Computed values

According to MACE-MPA-0 (machine-learned potential), Cu2GaAlS4 (#82) has a ΔHf of -0.7 eV atom⁻¹. At the N12 level, YZnGa (Imm2) shows a density of electronic states g(E) within roughly 0.2 eV on either side of the Fermi level of 0.591 states/eV per atom. At the DD-RSH-CAM level, C18H10S4 (#2) (under 2 GPa pressure) shows a calculated energy gap of 1.6 eV. According to optB88-vdW, MgHfNbC (#10) has a mean atomic volume of 17 Å^3/atom. At the BEEF-vdW level, Gd4BiSbN4 (P4/mmm) shows a density of electronic states g(E) within roughly 0.2 eV on either side of the Fermi level of 0.552 states/eV per atom, a near-EF spin polarization of 45.51 % and a largest atomic spin magnetic moment of 6.675 μB. According to DFT (PBEsol), Cu2ZnSnS2Se2 (#1) (P1-ordered, unlike-pair fraction 67%) has a mean atomic volume of 21 Å^3/atom. According to DFT (r2SCAN), Ta4AuC2Sb (#187) (constrained to the Ta4AuC2As lattice) has a mean NN distance of 2.329 Å and a mean Sb-site bond distance (CN = 6) of 2.795 Å. At the hybrid DFT (HSE06) level, Rb3KCu2Sb2 (#6) shows a mean atomic volume of 36 Å^3/atom. According to PET-OMat-S (machine-learned potential), B2 PdIn (ε_biax = +3.6% in the (110) plane) has an energy relative to the unstrained structure of 18.64 meV/atom and an avg. in-plane stress (+ = tension) of 4.165 GPa. According to DFT (r2SCAN), NaBaHfNbO6 (#216) has a calculated min. direct gap of 2.897 eV. At the hybrid DFT (HSE06) level, B7N4P3 (#119) shows a calculated min. direct gap of 1.607 eV. According to DFT (LDA), BaCo2Ge (#194) (under 3 GPa pressure) (remark: doubtful) has a magnetization M of 0.2 Bohr magnetons per atom. At the DFT (PBEsol) level, Li2Se2BiPS2 (#6) shows a mean distance between the Bi site and its first-shell neighbors of 2.482 Å. At the rVV10 level, C16H12N8Se2 (#2) (under 1.5 GPa pressure) shows a mean atomic volume of 10 Å^3/atom. At the GW (G₀W₀@r²SCAN) level, a sheet of Ge4Se3Te shows a calculated min. direct gap of 1.360 eV. At the PET-OMat-S (machine-learned potential) level, CrCo6Sn (P4/mmm) (remark: without LO-TO splitting) shows a maximum zone-center phonon frequency (no LO-TO splitting) of 274 cm^-1. According to PET-MAD-S 1.6 (machine-learned potential), Fr8Pd4SbP3 (Imm2) has a minimum optical phonon frequency ω_min at the Γ point (imaginary modes negative) of 26.47 cm^-1. According to DFT (r2SCAN), FeNi3 (I4/mmm) has a density of electronic states g(E) within roughly 0.2 eV on either side of the Fermi level of 0.857 states/eV per atom, an average vF of 2.799 10⁵ m/s, a near-EF spin polarization of -68.04 %, a largest atomic spin magnetic moment of 3.136 μB and an atomic orbital magnetic moment (most magnetic element) of 0.053 μB. In experiments on Fe0.25Ni0.75 (Pm-3m), the ordered moment is 3.1 μB (single crystal, for Fe, 300 K, atomically ordered, neutron scattering). At the BEEF-vdW level, permingeatite (Cu3SbSe4) (-2.25% equibiaxial strain in (110), other strain components zero) shows a density of electronic states g(E) within roughly 0.2 eV on either side of the Fermi level of 0.255 states/eV per atom. At the DFT (r2SCAN) level, TlCuSe (#194) shows a mean atomic volume of 24 Å^3/atom. At the SevenNet-0 (machine-learned potential) level, Ir5Ni3 (#65) shows a minimum optical phonon frequency ω_min at the Γ point (imaginary modes negative) of 52.14 cm^-1. At the WC level, Hf3Si3N8 (#5) (remark: doubtful) shows a hole effective mass mh* harmonically averaged over directions of 1.362 m_0. According to HSE06+D3(BJ), C4H5AsO4S (#2) has a calculated min. direct gap of 3.930 eV. At the DFT (PBEsol) level, Zr2IrCo (#166) shows a mean atomic volume of 17 Å^3/atom. At the hybrid DFT (HSE06) level, Ni2CuSn (Fm-3m) shows a ΔHf of -0.2 eV atom⁻¹. At the SevenNet-l3i5 (machine-learned potential) level, InGaSb2 (R-3m) shows a ΔHf of 0.0 eV atom⁻¹. According to DFT (r2SCAN), Na2ZnGeTe4 (#82) (constrained to the Na2ZnSnTe4 lattice) has a hole effective mass mh* harmonically averaged over directions of 0.441 m_0. At the EAM (force field) level, Ti7Fe4Co2 (#12) (under 6 GPa pressure) shows a mean atomic volume of 14 Å^3/atom. According to LAK, Ge3Si4C5 (#156) (remark: doubtful: it includes the strain energy of another functional's geometry) has a ΔHf of 0.8 eV atom⁻¹. According to LDA+SOC, Ta2Mn3Al (#123) has a density of electronic states g(E) within roughly 0.2 eV on either side of the Fermi level of 1.088 states/eV per atom, a largest atomic spin magnetic moment of 0.687 μB and a largest orbital moment magnitude on any atom of 0.046 μB. At the PET-OMat-S (machine-learned potential) level, ZnPd2In (#225) shows an elastic stiffness c11 of 121.2 GPa, an elastic stiffness c12 of 124.4 GPa and an elastic stiffness c44 of 44.19 GPa. At the HSE12s level, WSI4 (#2) shows a calculated energy gap of 1.1 eV.